compound, space group, theory, result
M'-ytterbium tantalate, -, hybrid DFT (HSE06), high-frequency dielectric constant ε_∞ 4.19; refractive index 2.05; birefringence 0.083; sub-gap reflectivity R 0.118; clamped-ion polarisability 8.78 Å³ per formula unit
MnNaCs₂F₆, "I4/mmm, No. 139", r²SCAN+U and HSE06, high-frequency dielectric constant ε_∞ 2.30; vibrational part of the static dielectric constant 4.35; refractive index 1.52; birefringence 0.034; sub-gap reflectivity R 0.042; clamped-ion polarisability 12.0 Å³ per formula unit